Li4UO5 (space group I4/m); r2SCAN meta-GGA; splitting between the lowest and second-lowest conduction bands: 0.48 eV; mh: 5.2 m0; effective hole mass for density of states calculations: 9.9 m0; valence band effective density of states Nv at room temperature: 7.9e+20 cm⁻³; valence-band separation Ev1 − Ev2: 0.00 eV